{"compound": "La₂PtZn₃Al₄", "space_group": "P4̄m2", "method": "r2SCAN", "imaginary part of the dielectric constant due to interband transitions at 3 eV": 12, "imaginary part of the dielectric constant due to interband transitions at 5 eV": 8.2}
{"compound": "Na(H₃PO₄)(HSO₄)", "space_group": "P2₁", "method": "r2SCAN+rVV10", "ratio of bulk modulus to shear modulus": 2.01, "longitudinal wave speed cL [km s⁻¹]": 4.57, "speed of sound (transverse waves) [km s⁻¹]": 2.50, "mean sound speed [km s⁻¹]": 2.79, "ΘD [K]": 382, "lower limit of lattice thermal conductivity [W/(m·K)]": 1.1}
{"compound": "Ca₂Rh₄Ge₃Sb", "space_group": "P4̄m2", "method": "r2SCAN", "partial DOS of Ca 3d states at EF per eV and Ca atom": 0.35, "partial DOS of Rh 4d states at EF per eV and Rh atom": 0.46, "partial DOS of Ge 4s states at EF per eV and Ge atom": 0.051, "partial DOS of Ge 4p states at EF per eV and Ge atom": 0.37, "partial DOS of Sb 5s states at EF per eV and Sb atom": 0.037, "partial DOS of Sb 5p states at EF per eV and Sb atom": 0.43}
{"compound": "Cs₃Cd₂Br₅Cl₂", "space_group": "I4/mmm", "method": "r2SCAN with spin–orbit coupling", "r²SCAN energy gap with spin-orbit interaction [eV]": 2.18}